Simulation summary

* C15 ScAl2 (Fd-3m), on the lattice of UAl2: PBEsol (remark: without LO-TO splitting) top zone-centre optical mode 449 cm⁻¹
* Bi₂ZnCaBa (Cmc2₁, no. 36): MACE-MPA-0 (machine-learned potential) atomic volume 33.8 Å³/atom
* ZnAuAgSiS₄ (I-4, no. 82), +1% biaxial strain in the (001) plane: r2SCAN (remark: doubtful) hole effective mass (harmonic mean over directions) 1.033 mₑ
* C₆H₆N₂OSe₂ (P2₁, no. 4): LDA calculated band gap Eg 1.20 eV
* C6H14P4O4Te2 (P-1), +1.2% biaxial strain in the (001) plane: rVV10 maximum distance from Te to its first-shell neighbors 2.050 Å, strain component in the direction normal to (001) -0.807 %
* Mo₃Cr₃Si₂ (R-3, no. 148), at 2.5 GPa: OFR2 D(E) averaged from about 0.4 eV below to about 0.4 eV above EF 0.605 states/eV per atom
* Ru₂SrSiP (I4mm, no. 107): TASK D(E) averaged from about 0.2 eV below to about 0.2 eV above EF 0.410 states/eV per atom
* ordered Hf₀.₅Zr₁.₅NiGeSi (Cm, no. 8), at 2.5 GPa: PET-OMat-S (machine-learned potential) atomic volume 16.1 Å³/atom
* InPd₂Hf (P4/mmm, no. 123): HSEsol calculated band gap Eg 0.00 eV; vs experimental value: InPd2Hf (Heusler, Fm-3m): band gap 0 eV (a metal, no gap)
* strontium cobalt tungstate (Fm-3m, no. 225), -0.8% biaxial strain in the (001) plane: PBEsol calculated density 7.085 g/cc, mean nearest-neighbor separation 2.093 Å, shortest Sr–neighbor distance in the first coordination shell 2.758 Å, maximum distance from Sr to its first-shell neighbors 2.780 Å, strain component in the direction normal to (001) 0.777 %
* Se₂S (C2, no. 5): BLYP+D3 calculated band gap Eg 0.84 eV
* cubic cesium lead chloride, +1% biaxial strain in the (001) plane: GLLB-SC calculated lowest direct bandgap 3.627 eV